Calculated properties

YAlI in P-3m1
functional: r2SCAN+rVV10
formation energy: -1.0 eV atom⁻¹

scheelite thorium germanate
functional: r2SCAN+rVV10
formation energy: -3.1 eV atom⁻¹

CsInGeTe4 in C2
functional: r2SCAN+rVV10
formation energy: -0.5 eV atom⁻¹

CaAc2Te4 in I-42d
functional: r2SCAN+rVV10
formation energy: -1.9 eV atom⁻¹

U2Ru3Ga in R-3m
functional: PBEsol
formation energy: -0.3 eV atom⁻¹

Pb3(AsO4)2 in R-3m
functional: r2SCAN+rVV10
formation energy: -1.5 eV atom⁻¹
expt.: Pb3(AsO4)2 (P21/c): formation enthalpy -1780.2 kJ/mol (298 K)

rubidium tetrachloropalladate (Rb2PdCl4) in P4/mmm
functional: r2SCAN+rVV10
formation energy: -1.7 eV atom⁻¹

Mg3NbON3 in Pm-3m
functional: r2SCAN+rVV10
formation energy: -1.7 eV atom⁻¹

LiTi2Si2 in P4/mbm
functional: r²SCAN
formation energy: -0.5 eV atom⁻¹

CeNiZn in P-62m
functional: r²SCAN
formation energy: -0.4 eV atom⁻¹

Heusler Co2MnSb in Fm-3m
functional: r²SCAN
formation energy: -0.2 eV atom⁻¹

K4Te3 in R-3m
functional: r2SCAN+rVV10
formation energy: -1.1 eV atom⁻¹

Li2Cu3Zn in P-3m1
functional: r²SCAN
formation energy: 0.0 eV atom⁻¹

Rb2ZnTiO4 in P21
functional: r²SCAN
formation energy: -2.4 eV atom⁻¹

BiNbO4 in Cmcm
functional: r²SCAN
formation energy: -2.3 eV atom⁻¹

Pd3Bi2Se2 in C2/m
functional: r²SCAN
formation energy: -0.4 eV atom⁻¹

K3BC2N2 in Imm2
functional: r2SCAN+rVV10
formation energy: -0.2 eV atom⁻¹

CaMg3Si4P8 in P-4
functional: r²SCAN
formation energy: -0.5 eV atom⁻¹

chlorosodalite (Na4Al3Si3O12Cl)
functional: r²SCAN
formation energy: -2.9 eV atom⁻¹
expt.: formation enthalpy -3.0322 eV/atom (sodalite, 298.15 K)

Cd12Si23C23 in P3m1
functional: PBEsol
formation energy: -0.2 eV atom⁻¹

HgO in I4/mmm
functional: r2SCAN+rVV10
formation energy: -0.3 eV atom⁻¹
expt.: HgO (montroydite, Pnma): formation enthalpy -21.71 kcal/mol (red form)

Ba4Pd3Si2P3 in R3
functional: r²SCAN
formation energy: -0.9 eV atom⁻¹

SrLuCuTe3 in Cmcm
functional: r2SCAN+rVV10
formation energy: -1.4 eV atom⁻¹

TlInO2 in R-3m
functional: r²SCAN
formation energy: -1.3 eV atom⁻¹

CuAs in P63/mmc
functional: r2SCAN+rVV10
formation energy: 0.0 eV atom⁻¹

ZrNiAl5 in P4/mmm
functional: r²SCAN
formation energy: -0.5 eV atom⁻¹

NaNbMoO6 in P21
functional: r²SCAN
formation energy: -2.4 eV atom⁻¹

PtSnS in P213
functional: r2SCAN+rVV10
formation energy: -0.7 eV atom⁻¹

mercury thiogallate (HgGa2S4) in Fd-3m
functional: r²SCAN
formation energy: -0.6 eV atom⁻¹

Mg6PdAl2 in P-62m
functional: PBE
formation energy: -0.2 eV atom⁻¹

tetratin triphosphide (Sn4P3) in R-3m
functional: r2SCAN+rVV10
formation energy: 0.0 eV atom⁻¹

K2MgPd2 in P4/nmm
functional: r²SCAN
formation energy: -0.3 eV atom⁻¹